{"compound": "cubic perovskite SrNbO₃", "method": "PBE", "lattice constant a [Å]": 4.056, "density [g/cm³]": 5.688, "mean distance to the nearest neighbour [Å]": 2.196, "shortest distance from Sr to its first shell of neighbours [Å]": 2.868, "longest distance from Sr to its first shell of neighbours [Å]": 2.868, "experiment": "a = 4.023 Å (cubic perovskite)"}
{"compound": "ordered NiGe₀.₁₂₅Si₀.₈₇₅", "space_group": "#6", "system": "[100] axis strained uniaxially by +1.5%", "method": "PBE", "density of states within about 0.4 eV of the Fermi level [states/eV per atom]": 0.296, "uniaxial stress, positive in tension [GPa]": 1.606}
{"compound": "Ti₅W₃C₄", "space_group": "#160", "system": "+0.5% equibiaxial strain in (0001)", "method": "PBEsol", "strain normal to the (0001) plane [%]": -0.379}
{"compound": "ZrRu₃C", "space_group": "#221", "system": "pressure: 4 GPa", "method": "PBE+rVV10L", "density of states within about 0.2 eV of the Fermi level [states/eV per atom]": 0.298}
{"compound": "TiV₂NbO₈", "space_group": "#65", "method": "CHGNet 0.3.0 (machine-learned potential)", "volume [Å³ per atom]": 11}
{"compound": "Cd₃SSe₂", "space_group": "#8", "system": "[001] axis strained uniaxially by -1%", "method": "r²SCAN", "hole mass (harmonic mean over directions) [m_e]": 0.334, "energy relative to the unstrained cell [meV/atom]": 0.578, "uniaxial stress, positive in tension [GPa]": -0.577}
{"compound": "ordered In₀.₅Ga₀.₅Se", "space_group": "#123", "method": "RPBE", "remark": "without LO-TO splitting", "highest zone-center phonon frequency [cm⁻¹]": 135}
{"compound": "ordered Hf₀.₅Ti₀.₅O₂", "space_group": "#119", "system": "-2.4% equibiaxial strain in (001)", "method": "PBEsol", "strain normal to the (001) plane [%]": 3.538}
{"compound": "ordered W₀.₂₅Mo₀.₇₅", "space_group": "#166", "system": "[1-100] axis strained uniaxially by +2.4%", "method": "PET-MAD-S 1.6 (machine-learned potential)", "volume [Å³ per atom]": 16}
{"compound": "ordered Sn₀.₅Ge₀.₅", "space_group": "#194", "method": "revTPSS", "remark": "doubtful: it relaxed to a cell whose proportions differ from the given one's by over 8%", "calculated band gap [eV]": 0.0}
{"compound": "ScInGa₂O₆", "space_group": "#146", "method": "PBE", "remark": "doubtful", "hole mass (harmonic mean over directions) [m_e]": 1.904}
{"compound": "ZrPtS₄", "space_group": "#10", "method": "PBE+rVV10L", "mean electron effective mass [electron masses]": 0.43}